Computed values

The recoil ejection of HfCl4 from the surface of reconstructed clean m-HfO2(001) surface, subsequently with O exchanged for 2 Cl (5.7 per nm²) (whole HfCl4 group kicked away from the surface along its normal, ligands shared with neighbours included, 2 Hf-O and 3 Cl-Hf surface bonds, Hf 2.26 Å below the topmost atom, 1.06 nm² slab cell at 0 K) was studied in r2SCAN meta-GGA, where its average Hf-O bond length to the surface before the kick equals 2.04 angstrom, its average Cl-Hf bond length to the surface before the kick equals 2.62 angstrom, its mean Hf-Cl bond length within the group before the kick equals 2.47 angstrom, its Σq_Bader of the group before the kick equals -0.12 e, its QTAIM charge of the kicked Hf atom prior to the kick equals 2.47 e and its mean Bader charge on the bonded Hf neighbors before the kick equals 2.56 e.